DFT results

Task: estimate the PBE+D3(BJ) result for a substitutional Te impurity at the I site (11-fold site) in Fe2P-type barium iodide (16.7% Te).
Answer: total spin moment per cell 1 μ_B and highest spin moment of any atom 0.218 μ_B

Task: estimate the PBE+D3(BJ) result for a sheet of SnSSe [#11] (2 layers).
Answer: nearest-neighbor distance averaged over all atoms 2.628 Å, geometric thickness (center to center of the outermost atoms) 9.191 Å and mean spacing of neighbouring layers 5.961 Å